Relaxed structures from a DFT study of the gas-phase protolysis Mo(CH2CHCH2)Cp(CO)2 + HN(CH3)2 → Mo(N(CH3)2)Cp(CO)2 + CH3CHCH2

They can include metastable forms and fragments. Learned potentials proposed many of the starting structures.

A free molecule (9 C, 11 H, 1 Mo, 1 N and 2 O atoms, singlet), relaxed in ωB97X-D3(BJ):
24
pbc="F F F"
Mo -0.359 -0.391 0.226
C 1.408 1.375 -1.451
H 2.405 1.071 -1.82
H 1.024 2.15 -2.139
H 1.531 1.824 -0.458
N 0.503 0.229 -1.406
C 0.375 -0.33 -2.747
H -0.303 -1.192 -2.741
H 1.36 -0.655 -3.13
H -0.021 0.427 -3.449
C 0.929 0.604 1.994
H 1.985 0.851 1.874
C -0.164 1.462 1.744
H -0.11 2.494 1.397
C -1.366 0.735 2.01
H -2.378 1.132 1.935
C -1.008 -0.565 2.468
H -1.694 -1.344 2.796
C 0.412 -0.66 2.416
H 1.008 -1.523 2.709
C -2.071 -0.834 -0.597
O -3.084 -1.138 -1.061
C -0.211 -2.295 -0.172
O -0.168 -3.427 -0.394
